DFT results

## Zr3Ir2NiZnAl2 [Amm2, #38]
PBEsol results
formation energy from the elements: -0.76 eV atom⁻¹

## Li3Hg2In3Se8 [P-4, #81]
SevenNet-0 (machine-learned potential) results
cell volume per atom: 28.0 Å³/atom

## YSc5AlN7 [Cm], neutral N vacancy (site 1 of 7), 28-atom cell
HSE06 results
calculated widest gap in the density of states around EF: 0.773 eV
calculated occupied-unoccupied gap: 0.000 eV

## Ti9Sc2Al25 [Immm], middle pair
HSE06 results
remark: doubtful: it includes the strain energy of another functional's geometry
E(pair) − E(isolated defects): -0.359 eV